formula	space group	system	theory	remark	result
IrRhNi2Al4	-	(11-20) film, about 8 Å thick ({110} on the underlying cubic axes), with Ag for the outermost Al	r²SCAN	-	density of states N(E) averaged over approximately E_F ± 0.2 eV 0.608 states/eV per atom
Zr5FePt2(100)	No. 55	7.2 Å slab	N12	-	density of states N(E) averaged over approximately E_F ± 0.2 eV 0.733 states/eV per atom
Mg4MnSTe4	No. 82	-	GGA-PBEsol	-	magnetic moment per atom 0.50 μB per atom
CrB-type vanadium monoboride(100)	-	7.5 Å slab	r²SCAN	-	E_vac − E_F 4.16 eV
BaVS3	C2221	(110) surface, 17.2 Å film	r²SCAN	doubtful: the result may have an error that comes from the set-up or the analysis	ionization potential 3.87 eV
NbAu	No. 67	-	PBEsol+DMFT	-	largest local d moment surviving at long times in the paramagnet 0.099 Bohr magnetons; maximum equal-time d-shell moment 1.743 Bohr magnetons; quasiparticle mass enhancement factor m*/m_b 1.086
KPbP	P63mc	(11-20) surface, 6.2 Å film	HSE	-	electron affinity χ 2.88 eV
GaAl5As4Sb2	P3m1	neutral As vacancy (site 3 of 4), 48-atom cell	SCAN+rVV10	doubtful: the moment doesn't fit the electron count, so bands are partly filled on this k-mesh	net magnetic moment of the simulation cell (spin only) 0.777 Bohr magnetons; maximum local spin moment 0.056 Bohr magnetons
Ca2CdBi2	Cmc21	(100) surface, 9.5 Å film	PBEsol+D3(BJ)	-	electron affinity χ 3.66 eV
MnNi14As	P4/mmm	neutral Mn-on-Ni antisite (site 2 of 5), 32-atom cell	r²SCAN	-	mean radial shift ⟨Δr⟩ of the defect's first neighbours (negative if inward) 0.028 Å; largest atomic shift in the host crystal 0.034 Å
Co2PtTe6	P-31m	(11-20) surface, 6.7 Å film	HSE	doubtful	density of states N(E) averaged over approximately E_F ± 0.2 eV 0.320 states/eV per atom
Mg2SiO4	P-3m1	Bi substituting for Mg (site 2 of 2), 1 in 12	r²SCAN	-	net magnetic moment of the simulation cell (spin only) 1 Bohr magnetons; maximum local spin moment 0.197 Bohr magnetons
Sc4AgCu2Ga	No. 166	point defect Li_Ag, 1 in every 4 substituted	HSE	-	energy of substitution 0.88 eV
LaSc5Rh4	P4/mmm	(110) surface, 9.1 Å film	r2SCAN+SOC	doubtful: it includes the strain energy of another functional's geometry	surface formation energy 1.42 J m-2
Ni3C (trinickel carbide)	No. 182	point defect Pd_Ni, 1 in every 18 substituted	SevenNet-0 (machine-learned potential)	-	energy of substitution 0.50 eV
ordered MoSi0.5Ge1.5(010)	No. 8	8.2 Å slab	HSE	-	calculated band gap 0.00 eV